compound; symmetry; system; method; calculated band gap [eV]; measured
Cd2InO6Sb; R3; same cell size and shape as Mg2InSbO6; RS-DDH; 3.76; -
AsGa2P5Sb4; P3m1; -; DFT (LDA); 0.00; -
Ga2Al4P5As; P3m1; -1.5% biaxial strain in the (0001) plane; DFT (r2SCAN); 1.47; -
AgInSe2; R-3m; +2% strain along [11-20], no Poisson relaxation; DFT (r2SCAN); 0.00; unstrained AgInSe2 (chalcopyrite, I-42d): band gap 1.24 eV
Ag4RuSc5; P4/mmm; -; optB86b-vdW; 0.00; -
In5P4Sb; I-4m2; +0.75% [001] uniaxial strain; DFT-PBEsol; 0.00; -
SSn5Te4; Imm2; +3% biaxial (100) strain at constant perpendicular cell length; DFT (r2SCAN); 0.35; -
PtAuSb2; P-3m1; on the lattice of PtAuBi2; MS2; 0.00; -
InRh2V2; I4/mmm; same cell size and shape as Ta2Rh2In; r2SCAN+D3(BJ)-ATM; 0.00; -
TiPdGe; Pnma; +0.5% uniaxial strain along [001]; DFT (r2SCAN); 0.00; -
L10 NiFe; P4/mmm; +6.75% shear strain between [001] and [110]; r2SCAN+SOC; 0.00; -
TiTeSe2; Pm; +3.6% uniaxial strain along [100]; r2SCAN+D3(BJ); 0.00; -
CdZn2Se3; P3m1; -; hybrid DFT (HSE06); 1.58; -
Al4CoCu5; P4/mmm; -; DFT-PBEsol; 0.00; -
Hf2S2Se4V; P-3m1; -; DFT (LDA); 0.00; -
O6Pb2ScTa; P4/mbm; -2% [100] uniaxial strain; hybrid DFT (HSE06); 2.88; -